Formula & System & Functional & Remark & Lowest-formation-energy charge state with the Fermi level at the valence band edge of amorphous In3GaZn2O8 [e] & q(E_F = E_CBM), a-In3GaZn2O8 [e] \\
\hline
In_Hf defect near the interface between amorphous HfO2 and the amorphous In3GaZn2O8 beneath it & at a depth of 1.2 Å in amorphous HfO2 from interface 2, 6-fold coordinated by O & HSE06 hybrid DFT & one site in one model; shallow levels aren't counted & 1 & -1 \\
N on O's site with added H near the interface of amorphous Al2O3 on amorphous In3GaZn2O8 & 0.1 Å into the amorphous In3GaZn2O8 from interface 1 & TASK & one site in one model; shallow levels aren't counted; the passivant doesn't stay bonded at the defect; includes a wider rearrangement of the stack; its depth differs with its charge & 5 & 0.00 \\